TM predicts that LuNiPb (P6_3mc) (under 4 GPa) has a density of states within about 0.2 eV of the Fermi energy of 0.697 states/eV per atom.
DFT-r2SCAN gives ordered Sn0.5Ge0.125Si0.375 (P3m1) (under 2 GPa) a density of states within about 0.2 eV of the Fermi energy of 0.225 states/eV per atom.
r2SCAN+SOC gives HfIr (P4/mmm) a density of states within about 0.2 eV of the Fermi energy of 0.688 states/eV per atom.
DFT-PBEsol gives RuCoAl (Cmcm) a density of states within about 0.2 eV of the Fermi energy of 0.956 states/eV per atom, a spin polarization near EF of -16.34 % and a maximum site-projected spin moment of 1.493 μ_B.
TM predicts that MoVSSe3 (P3m1) has a density of states within about 0.2 eV of the Fermi energy of 0.577 states/eV per atom.
DFT (LDA) gives MoAu2 (P6/mmm) a density of states within about 0.2 eV of the Fermi energy of 1.185 states/eV per atom, a ⟨vF⟩ of 2.797 10⁵ m/s and a maximum site-projected spin moment of 0.000 μ_B.
DFT-PBEsol predicts that WNi4Ag3 (I4/mmm) has a density of states within about 0.2 eV of the Fermi energy of 0.655 states/eV per atom, a Voigt–Reuss–Hill shear modulus of 70.40 GPa, a Hill Young's modulus EH of 187.2 GPa, an elastic stiffness c11 of 258.2 GPa, an elastic stiffness c12 of 145.3 GPa and an elastic stiffness c13 of 157.8 GPa.
TPSS gives RaCr2Bi2 (I4/mmm) a density of states within about 0.2 eV of the Fermi energy of 0.562 states/eV per atom and a maximum site-projected spin moment of 3.757 μ_B.
optPBE-vdW predicts that Ti2RhCu3Al2 (P3m1) has a density of states within about 0.2 eV of the Fermi energy of 0.633 states/eV per atom.
DFT-r2SCAN predicts that Ti3NiS6 (R-3) has a density of states within about 0.2 eV of the Fermi energy of 0.343 states/eV per atom.
DFT-r2SCAN gives Ti2CN (C2/m) (-1.5% uniaxial strain along [100]) a density of states within about 0.2 eV of the Fermi energy of 0.305 states/eV per atom, a strain energy of 3.548 meV per atom and a σ_uniaxial (tensile > 0) of -7.528 GPa.
SCAN gives Sr2Au6In (Fm-3m) (under 0.5 GPa) (remark: doubtful) a density of states within about 0.2 eV of the Fermi energy of 0.219 states/eV per atom.
DFT-r2SCAN gives LaPdCuLi (R3m) a density of states within about 0.2 eV of the Fermi energy of 0.455 states/eV per atom and a ⟨vF⟩ of 4.639 10⁵ m/s.
PBEsol+U+SOC gives Eu2MnH6 (P-3m1) a density of states within about 0.2 eV of the Fermi energy of 0.568 states/eV per atom, a maximum site-projected spin moment of 6.677 μ_B and a maximum absolute m_orb over all atomic sites of 0.035 μ_B.
SCAN+rVV10 predicts that Hf2AlSi2 (Immm) has a density of states within about 0.2 eV of the Fermi energy of 0.386 states/eV per atom.
r2SCAN+rVV10 gives Ag6Au2In (Immm) a density of states within about 0.2 eV of the Fermi energy of 0.252 states/eV per atom.
HSE12s predicts that Sc4ZrZn5 (P4/mmm) has a density of states within about 0.2 eV of the Fermi energy of 0.552 states/eV per atom.
DFT-r2SCAN gives YScNb3C4 (Cm) ((001)-plane biaxial strain: -2.4%) a density of states within about 0.2 eV of the Fermi energy of 0.297 states/eV per atom, a strain energy of 22.91 meV per atom and an average in-plane normal stress (+ tensile, − compressive) of -11.67 GPa.
vdW-DF predicts that ZrNi2Si2 (I4/mmm) has a density of states within about 0.2 eV of the Fermi energy of 0.580 states/eV per atom.
DFT-r2SCAN predicts that ordered La2Ru2Al0.5Ga0.5 (C2) ((100)-plane biaxial strain: -1.2%) has a density of states within about 0.2 eV of the Fermi energy of 0.485 states/eV per atom, a strain energy of 1.958 meV per atom and an average in-plane normal stress (+ tensile, − compressive) of -1.073 GPa.
BEEF-vdW gives V7Mo2 (C2/m) a density of states within about 0.2 eV of the Fermi energy of 1.388 states/eV per atom.
HSE06+D3(BJ) gives Nb2ZrSeTe5 (P3m1) a density of states within about 0.2 eV of the Fermi energy of 0.396 states/eV per atom.
DFT (LDA) gives TaRhCoZn (F-43m) a density of states within about 0.2 eV of the Fermi energy of 0.887 states/eV per atom, a ⟨vF⟩ of 2.506 10⁵ m/s and a maximum site-projected spin moment of 0.000 μ_B.
r2SCAN+rVV10 gives PdNiSn (P4/nmm) a density of states within about 0.2 eV of the Fermi energy of 0.243 states/eV per atom.
rev-vdW-DF2 predicts that Pd3SeS5 (R3) (+1% biaxial strain in the (0001) plane) has a density of states within about 0.2 eV of the Fermi energy of 0.353 states/eV per atom, a strain energy of 1.828 meV per atom and an average in-plane normal stress (+ tensile, − compressive) of 1.700 GPa.
DFT-r2SCAN gives Ti2Cd (P6_3/mmc) a density of states within about 0.2 eV of the Fermi energy of 0.495 states/eV per atom, a spin polarization near EF of 31.94 %, a Voigt–Reuss–Hill shear modulus of 51.98 GPa, a Hill Young's modulus EH of 133.7 GPa, an elastic stiffness c11 of 188.8 GPa and an elastic stiffness c12 of 88.64 GPa.
EV93 predicts that Hf2NbS3Te3 (P3m1) ((0001) biaxial strain, ε∥ = -3%, ε⊥ = 0) has a density of states within about 0.2 eV of the Fermi energy of 0.501 states/eV per atom.
WC gives ScSnN2 (P4/mmm) a density of states within about 0.2 eV of the Fermi energy of 0.300 states/eV per atom and a ⟨vF⟩ of 7.265 10⁵ m/s.
TPSS predicts that CaAgSe2 (P4/mmm) has a density of states within about 0.2 eV of the Fermi energy of 0.386 states/eV per atom and a ⟨vF⟩ of 5.991 10⁵ m/s.
DFT (LDA) gives TlAs2 (P6/mmm) a density of states within about 0.2 eV of the Fermi energy of 0.435 states/eV per atom, a ⟨vF⟩ of 10.34 10⁵ m/s, an elastic stiffness c11 of 57.86 GPa, an elastic stiffness c12 of 87.86 GPa, an elastic stiffness c13 of 58.36 GPa and an elastic stiffness c33 of 88.19 GPa.
rev-vdW-DF2 gives IrGa2 (Fm-3m) a density of states within about 0.2 eV of the Fermi energy of 0.433 states/eV per atom and a ⟨vF⟩ of 8.631 10⁵ m/s.
MS-PBEl predicts that Co2Pt (Cmcm) (uniaxially strained by -3.6% along [100]) has a density of states within about 0.2 eV of the Fermi energy of 0.690 states/eV per atom, a spin polarization near EF of -61.05 % and a maximum site-projected spin moment of 1.909 μ_B.